Computed values

crystal	space group	case	functional	remark	result
zinc-blende aluminium antimonide	-	antimony-site hydrogen (H_Sb), charge -2, H relaxed off the site, like an interstitial beside a vacancy	r2SCAN meta-GGA	rough, as an atom is too loosely held to be harmonic	minimum principal value of the onsite force-constant tensor Φ_ii of the hydrogen atom 0.8 eV/Å²; intermediate principal value of the onsite force-constant tensor Φ_ii of the hydrogen atom 0.9 eV/Å²; on-site IFC of H (stiffest axis) 10.5 eV/Å²
tetragonal dimolybdenum nitride	I4₁/amd	molybdenum-site titanium (Ti_Mo), rich limits set by the pure elements or spontaneous vacancies, ignoring other compounds	PBEsol on r2SCAN geometries	not checked against measurements; the host's order may not be its lowest; the perfect host can distort, which makes this less sure; may not be converged with the cell's size	Ti impurity formation energy in the Mo-rich limit, referenced to bulk Ti -2.55 eV; Ti impurity formation energy in the N-rich limit, referenced to bulk Ti -2.85 eV